{"compound": "OsAl", "space_group": "Pm-3m", "system": "Zr on Al's site, rich limits set by the pure elements or spontaneous vacancies, ignoring other compounds", "method": "RPBE on r²SCAN geometries", "remark": "not checked against measurements", "solution energy (Os-rich, Zr from bulk Zr) [eV]": -0.85, "solution energy (Al-rich, Zr from bulk Zr) [eV]": -0.12}
{"compound": "Ge(100)-(2×1), with one H on each dimer atom", "system": "etch step (*Ge)2(*GeH)Ge• + COF2(g) → (*Ge)2(*GeH)GeF + COF(g) (the dangling bond taking F from COF2), 1.28 nm² cell", "method": "RPBE//r²SCAN+rVV10", "remark": "r2SCAN+rVV10 missed its lab check on barriers; semilocal DFT tends to lower or remove radicals' barriers", "activation barrier (from the adsorbed state) [eV]": 1.17, "transition-state energy (relative to the separated reactants) [eV]": 1.35, "reverse barrier (from the adsorbed products) [eV]": 0.75, "overall barrier (largest rise from any state to a later one, desorption included) [eV]": 1.35}
{"compound": "RuCp2 adsorbed on bare β-Si3N4(10-10)", "system": "molecular adsorption, coverage 0.76 nm⁻²", "method": "ωB97M-V//r²SCAN+rVV10", "remark": "not checked against measurements", "adsorption energy (negative if bound) [eV]": -1.94}
{"compound": "amorphous oxide of Ga and Zn in the atomic ratio 1:1", "system": "Zn atom (bonded to 4 O; 2.85 Å from the defect) at an O vacancy holding one H (charge +1; as H on metal; the missing O was bonded to 2 Ga and 1 Zn; nearest metals Ga at 1.8 Å, Ga at 1.9 Å, Zn at 2.6 Å, Zn at 2.9 Å and Ga at 3.3 Å)", "method": "LAK on r²SCAN geometries", "remark": "such values missed their lab check; a learned potential made the glass", "quadrupole coupling C_Q of ⁶⁷Zn [MHz]": 11.0}
{"compound": "AlN (aluminum nitride)", "system": "vanadium incorporated on the aluminum sublattice, charge 0, spin 1, about C3v symmetry, nucleus: V with 4 N at 1.96 to 2.01 Å, part of the defect and with the most spin", "method": "DFT-HSE06", "remark": "transition-metal guests' couplings missed their lab check; the orbital term is left out, and may be large", "isotropic ⁵¹V hyperfine coupling a [MHz]": -93.9, "axial ⁵¹V hyperfine coupling b (A∥ = a + 2b) [MHz]": 12.1}
{"compound": "clean Sc2O3(111) surface of the bixbyite phase", "system": "reaction Sc(OCH3)2* + CH3OH(g) → Sc(OCH3)3* + H* (on O) at a top Sc atom (originally bonded to 5 O), 1.67 nm² surface cell", "method": "ωB97M-V//r²SCAN+rVV10", "remark": "not checked against measurements; a state may be metastable", "reaction energy of the ligand's uptake [eV]": -1.30}
{"compound": "Al2SbAs", "space_group": "P-4m2", "system": "interstitial Ti, an ordered alloy, with the pure elements as reservoirs", "method": "r²SCAN+rVV10 with HSE06 band edges", "remark": "a lower state may be missing; not checked against measurements", "formation energy with Fermi level in mid gap [eV]": 0.60, "most stable charge with Fermi level in mid gap [e]": 1}
{"compound": "α-cristobalite SiO2(101) surface with 4.9 single silanol groups per nm²", "system": "band of the Si-O stretch of O bonded to Hf and Si (mixed with the Hf-O stretch of O bonded to Hf and Si; one mode per cell) at the reacting site before the step O-HfCl3* + iPrOH → O-HfCl2(OiPr)* + HCl (earlier: HfCl4 binds at O-H and loses Cl as HCl), cell area 1.6 nm²", "method": "r²SCAN+rVV10", "remark": "such values missed their lab check in r2SCAN+rVV10", "harmonic wavenumber [cm-1]": 1030, "harmonic wavenumber with D in place of H [cm-1]": 1032}